Simulation summary

crystal, symmetry, functional, electron band mass [m_e]
Bi3O2Se3, "I4/mmm, tetragonal", r²SCAN+rVV10, 0.22
La6Sb4O12Te3, "Fd-3m, cubic", DFT-r2SCAN, 0.70
Fr4RbP4, "Cm, monoclinic", r²SCAN+rVV10, 0.77
MnV2Se2S2, "C2/m, monoclinic", DFT-r2SCAN, 1.70
SrCa2IrO5, "Immm, orthorhombic", DFT-r2SCAN, 0.96
Rb2GaBS4, Fddd, r²SCAN+rVV10, 0.76
TlAgTiBr6, "P312, trigonal", r²SCAN+rVV10, 2.70
CH4N5Cl, "Cc, monoclinic", r²SCAN+rVV10, 3.80